Calculated properties

At the DD-RSH-CAM level, a Mo_Mg center in MgZnSe2 [P-4m2, no. 115] (ordered alloy) shows a closest molybdenum–selenium distance, charge state -1 of 2.63 Å and an off-center displacement of Mo (charge state -1) of 0.11 Å.
At the r²SCAN+rVV10 level, the In_2 cluster on Mo(110) with a 1/2 ML (2×1) O overlayer in threefold hollows (lowest-energy flat-lying configuration) shows a shortest In-In distance in the cluster of 3.11 Å, a shortest distance to a surface O atom of 2.52 Å, a cluster charge by Bader (QTAIM) partitioning of 0.74 e, a cluster-projected net spin moment, Hirshfeld scheme of 0.0 μ_B and a metal–support adhesion energy of the whole cluster, with the free cluster held in its adsorbed shape (positive if bound) of 4.24 eV.
According to r²SCAN+rVV10, an isolated P atom on a single WSe2 layer has a shortest adatom–Se bond length at the saddle point of the hop with the lowest activation energy of 3.51 Å, an adatom height at the transition state of the easiest hop, relative to the clean surface's outermost atom of 3.09 Å, a Bader charge in the transition state (TS) of the easiest hop of -0.01 e and a magnitude of the adatom's Hirshfeld spin moment at the transition state of the lowest-barrier hop of 2.80 μ_B.
At the r²SCAN on HSE06 geometries level, F on O's site next to a vacancy of O in cubic Y2O3 [Ia-3] (charge 0, spin 1/2, about C1 symmetry, nucleus: Y with 6 O at 2.26 to 2.34 Å, 3.75 Å from the atom with the most spin) shows a Voronoi atomic spin population ρ of 0.081 electrons.
At the optB88-vdW on rev-vdW-DF2 geometries level, an ordered monolayer of the thiol C7H8S (R-SH → RS* + H*, R = benzyl, H* on a surface anion) on bare rutile SnO2(110) (2.33 molecules per nm², 1 per cell) (remark: not checked against measurements; sensitive to the slab's thickness) shows a grafting energy per molecule from the vapour onto the ungrafted surface (favourable when negative) of -2.44 eV.
According to DFT-r2SCAN, W on In's site next to a vacancy of Ga in InGaZnO4 [P2/m] (with its cations ordered, on the In site with 6 O neighbours at a mean 2.19 Å, net spin 1 μB at charge +1 and 0 μB at charge 0, in a metastable form at charge +1) (remark: the same atoms are lower as another defect; such values missed their lab check) has an emission bandwidth at 0 K for electron capture by a center of charge +1 of 0.37 eV.
According to r²SCAN+rVV10//rev-vdW-DF2, solid C6H17BClN (SMILES CC[N+]([BH2-]Cl)(CC)CC) (molecular P21 phase with a 2-formula-unit primitive cell) (remark: the same calculation in rev-vdW-DF2 missed its lab check on differences between like compounds; melting and decomposition are ignored) has a log10(p_vap/Pa) at 25 °C of -1.7, a log10(p_vap/Pa) at 50 °C of -0.3, a log10(p_vap/Pa) at 100 °C of 1.8, a log10(p_vap/Pa) at 150 °C of 3.4 and an equilibrium sublimation temperature at p = 1 Torr of 382 K.
At the HSE06-D3(BJ)//r²SCAN+rVV10 level, the reaction O-SnMe3* + H2O → O-SnMe2(OH)* + CH4 (co-reactant's ligand exchange; following O-H* + SnMe4 → O-SnMe3* + CH4; the grafted Sn is bonded to one O of the surface) on hydroxylated β-Ga2O3(010) with 5.8 terminal and 5.8 bridging OH/nm² (cell cross-section 1.37 nm² parallel to the surface) (remark: not checked against measurements) shows an E_ads before reaction (negative = bound) of -0.85 eV, an energy of the separated products relative to the separated reactants of -0.87 eV, an overall reaction energy at the best site found, separated reactants to separated products of -0.92 eV, a reaction energy to the adsorbed product state, referenced to the separated reactants, before desorption of -1.04 eV and a desorption energy of the gaseous product of 0.18 eV.
According to DFT-r2SCAN, PtAl2 (platinum dialuminide) [Fm-3m, no. 225] (cubic fluorite phase, isotropic in-plane tensile strain in (110), stress-free along the normal) (remark: past the first instability in r2SCAN) has an energy relative to the unstrained crystal at 4% in-plane biaxial strain of 25.3 meV atom⁻¹, an energy relative to the unstrained crystal at 4.5% in-plane biaxial strain of 30.9 meV atom⁻¹, an energy relative to the unstrained crystal at 5% in-plane biaxial strain of 36.5 meV atom⁻¹, an energy relative to the unstrained crystal at 5.5% in-plane biaxial strain of 42.2 meV atom⁻¹ and an energy relative to the unstrained crystal at 6% in-plane biaxial strain of 47.5 meV atom⁻¹.
According to DFT-r2SCAN, a Zn atom (bonded to 4 O; 3.78 Å from the defect) at an O vacancy holding one H (charge -1; as H on metal; the missing O was bonded to 1 In and 3 Zn; nearest metals Zn at 1.6 Å, Zn at 1.9 Å, In at 2.1 Å, Zn at 2.5 Å and Zn at 3.1 Å) in amorphous In-Zn oxide (In:Zn = 1:5) (remark: not checked against measurements; a learned potential made the glass; it may ionize in a larger cell; metals trap two of the electrons, and in HSE06 such forms are almost never as stable as charge +1; without the cell's charged background, about 0.2 eV higher per unit of positive charge; with the core hole its sign may differ) has an initial-state Zn 1s core-level shift (CLS) from the mean Zn binding energy in the defect-free film of 0.10 eV and an initial-state ΔBE(Zn 1s) vs. the same atom without the defect of 0.00 eV.
At the DFT-HSE06 level, a Ga dangling bond (backed by two As and one O) near the interface of Al2O3 on cation-terminated In0.5Ga0.5As(001) (0.5 Å into the In0.5Ga0.5As from interface 1, the upper cation-terminated (001) face of In0.5Ga0.5As against Al2O3, total charge 0, reaction: Ga-H + H′2 → Ga-H′ + HH′) (remark: one path at one site in one model; not checked against measurements) shows an energy of the reaction's starting structure, taking the isolated uncharged passivated site plus H2 in vacuum as zero of 0.01 eV, a transition-state energy relative to the isolated neutral passivated site and gas-phase H2 of 1.31 eV and a final-state energy relative to the isolated neutral passivated site and gas-phase H2 of 0.07 eV.
At the level of a mean-field microkinetic model on rev-vdW-DF2 (worse than guessing on published processes), Rh thermal ALD on Rh(111) (precursor: Rh(C5H4Et)(CO)2, reactant: H2O) (doses: 10 Pa for 2 s then 100 Pa for 10 s, with 5 s purges) (remark: this model missed its lab check; the model has no sink for the precursor's carbon, so any that stays limits growth; no growth of Rh, with solid C favoured; that may be false, as this functional puts deposition too far uphill) shows a net per-cycle Rh growth at 200 °C of 0.0052 atoms/nm².
At the DFT-r2SCAN level, an O atom (bonded to 1 Ga and 3 Zn; 2.95 Å from the defect) at interstitial H (charge -1; as a hydroxyl; nearest metals Zn at 2.3 Å, Zn at 2.3 Å, Zn at 2.6 Å, Zn at 2.7 Å and In at 2.8 Å) in amorphous phase of In-Ga-Zn-O with 1:3:6 cation stoichiometry (remark: such values missed their lab check; a learned potential made the glass; metals trap two of the electrons, and in HSE06 such forms are almost never as stable as charge +1) shows a ¹⁷O quadrupole coupling C_Q (eQV_zz/h) of -1.58 MHz and an electric-field-gradient (EFG) asymmetry η of 0.25.
At the HISS level, C on O's site in HfZrO4 [Pc] (on the O site with 2 Hf + 2 Zr neighbours at a mean 2.19 Å, net spin 1 μB at charge -1 and 0 μB at charge -2) (remark: one charge is never the lowest (negative U)) shows a generalised configuration coordinate offset ΔQ between the -1 and -2 charge states of 2.63 amu^½ Å and a maximum atomic displacement between charge states -1 and -2 of 0.11 Å.
At the optB86b-vdW level, a bilayer of GaSe-type GaInSe2 (Se-In-Ga-Se from the bottom) on ZrSe2 in AbC BaaB stacking (stacking order: bottom → top, anions: uppercase, in-plane lattices: strained to match) (remark: not checked against measurements) shows a Δφ (electrostatic potential in vacuum, above minus below) of 223.7 mV, an in-plane rigid-layer mode frequency of 10.7 cm^-1 and a LB mode frequency (rigid-layer approximation) of 27.1 cm^-1.
According to r²SCAN on r²SCAN+rVV10 geometries, a t-HfO2 (001) slab in vacuum (P42/nmc, 6 cation layers) (1 adsorbed HF per face per 25 Å² surface unit cell, indices based on a 3.6 × 3.6 × 5.2 Å unit cell) (remark: not checked against measurements; the film left that phase as it relaxed, and what it became depends on the search; the bare film is only metastable) has an adsorption energy per HF relative to the bare film (negative if favorable) of -2.788 eV.